First-principles data

At the DFT (PBEsol) level, VCoSi in Amm2 (+3% biaxial strain in the (001) plane) shows a computed band gap of 0.00 eV. In experiments on ZnS (P63mc), the band gap is 3.85 eV (4H). According to DFT (PBEsol), 4H-ZnS in P63mc (started as P63mc) has a computed smallest direct gap of 2.123 eV. At the HSEsol level, Pb2SnTiO6 in No. 123 shows a computed smallest direct gap of 3.296 eV. According to PET-MAD-S 1.6 (machine-learned potential), CoCuAl6 in P-6m2 (at 2.5 GPa) has a volume of 14.2 Å³ per atom. At the SevenNet-0 (machine-learned potential) level, Ge3Si3N8 in C2 shows a volume of 10.6 Å³ per atom. When SnS2 (CdI2 type (C6), P-3m1) is measured, the smallest direct gap is 2.88 eV (direct transition, optical absorption). At the GW (G0W0@PBE) level, 4H-SnS2 in No. 186 shows a computed smallest direct gap of 2.239 eV. According to DFT (PBE), Mg2Cd2SiGeO8 in No. 44 (fixed Mg2Zn2SiGeO8 cell) has a computed band gap of 2.41 eV. At the PET-OMat-S (machine-learned potential) level, cubic ReO3 ((110) plane strained biaxially by +0.5%) (remark: without LO-TO splitting) shows a highest zone-center phonon of 680 cm⁻¹. According to DFT (PBEsol), a 2D form of GeTaVS6 (uniaxial strain of +6% in the sheet plane, transverse to the shortest primitive vector, no Poisson relaxation) has a computed smallest direct gap of 0.264 eV. At the DFT (r2SCAN) level, A15 Mo3Ga in Pm-3n (+1.5% uniaxial strain along [001], other dimensions held) shows a mean distance to the nearest neighbour of 2.552 Å, a shortest distance from Mo to its first shell of neighbours of 2.467 Å and a longest distance from Mo to its first shell of neighbours of 3.058 Å. According to DFT (PBE), PbZrO2Se in No. 123 (pressure: 12 GPa) has a volume of 17.5 Å³ per atom. When HgTe (zincblende, F-43m) at ambient pressure is measured, the band gap is 0.0 eV (298 K, zero-gap, direct). According to PW91, cinnabar-type HgTe (pressure: 2 GPa) (remark: doubtful: the gap is so narrow that the bands may be crossed or inverted) has a computed band gap of 0.12 eV. At the DFT (r2SCAN) level, MnFeCr4O8 in No. 44 shows a magnetic moment of 0.07 μB per atom. According to WC, ZnCo2Ge in No. 225 has a density of states within about 0.2 eV of the Fermi level of 0.661 states/eV per atom, a mean Fermi velocity of 2.567 10⁵ m/s and a largest spin moment on one atom of 0.000 μB. At the DFT (r2SCAN) level, gamma-TiCu shows a density of states at the Fermi level of 0.584 states/eV per atom and a mean Fermi velocity of 3.981 10⁵ m/s. At the DFT (PBE) level, Sr2ZrCP4 in C2/m shows a density of states within about 0.2 eV of the Fermi level of 0.288 states/eV per atom. At the DFT (PBEsol) level, ordered Sn0.25Si0.75 in No. 164 ((10-10) plane strained biaxially by -0.5%) shows a lowest optical phonon at the zone centre (negative if imaginary) of 44.74 cm⁻¹. At the DFT (PBE) level, ordered Ge2.5Si0.5N4 in No. 82 shows a bulk modulus of 193 GPa. According to WC, ScBi2FeO6 in No. 146 (pressure: 20 GPa) has a magnetic moment of 0.10 μB per atom. At the PET-MAD-S 1.6 (machine-learned potential) level, La4TeS3O4 in No. 8 ((100) plane strained biaxially by -1%) shows a volume of 20.2 Å³ per atom. According to DFT (PBE), HfPtSi in No. 216 (remark: doubtful: it includes the strain energy of another functional's geometry) has a formation energy of -0.99 eV per atom. According to PET-OMAD-S (machine-learned potential), CdZnAsI in R3m (-3% biaxial strain in the (0001) plane) has a lowest optical phonon at the zone centre (negative if imaginary) of 34.56 cm⁻¹. At the DFT (r2SCAN) level, ordered Sc0.625Al0.375N in No. 166 shows an electron effective mass of 0.36 electron masses. At the SevenNet-0 (machine-learned potential) level, Mg3PbF8 in Pm-3m (remark: without LO-TO splitting) shows a highest zone-center phonon of 461 cm⁻¹.